Computed values

DFT (r2SCAN) gives Sc4SbS3 (space group No. 194) a resistivity–mean free path product along the worst axis of 62.3 ×10⁻¹⁶ Ω m².
DFT (r2SCAN) gives Ca2Zn2Ge3 (space group No. 63) a resistivity–mean free path product along the worst axis of 63.2 ×10⁻¹⁶ Ω m².
DFT (r2SCAN) gives PdPtCu4 (space group Cmcm) a resistivity–mean free path product along the worst axis of 14.8 ×10⁻¹⁶ Ω m².
DFT (r2SCAN) gives Ca3PtSn5 (space group P-62m) a resistivity–mean free path product along the worst axis of 27.2 ×10⁻¹⁶ Ω m².
DFT (r2SCAN) gives NbMoAl6 (space group No. 123) a resistivity–mean free path product along the worst axis of 92.0 ×10⁻¹⁶ Ω m².
DFT (r2SCAN) predicts that Ti6MnCu (space group No. 139) has a resistivity–mean free path product along the worst axis of 28.7 ×10⁻¹⁶ Ω m².
DFT (r2SCAN) gives LaSc5Mg4 (space group No. 123) a resistivity–mean free path product along the worst axis of 57.9 ×10⁻¹⁶ Ω m².
DFT (r2SCAN) predicts that La2Cu15Ag2 (space group No. 166) has a resistivity–mean free path product along the worst axis of 19.1 ×10⁻¹⁶ Ω m².
DFT (r2SCAN) predicts that LaHfNi2 (space group No. 123) has a resistivity–mean free path product along the worst axis of 14.6 ×10⁻¹⁶ Ω m².
DFT (r2SCAN) predicts that Mg3Rh4Sn (space group No. 166) has a resistivity–mean free path product along the worst axis of 13.9 ×10⁻¹⁶ Ω m².
DFT (r2SCAN) predicts that HfPdSb (space group No. 62) has a resistivity–mean free path product along the worst axis of 48.2 ×10⁻¹⁶ Ω m².
DFT (r2SCAN) predicts that Mn3Bi2Se2 (space group No. 12) has a resistivity–mean free path product along the worst axis of 34.0 ×10⁻¹⁶ Ω m² and a spin polarization of the current of 90 %.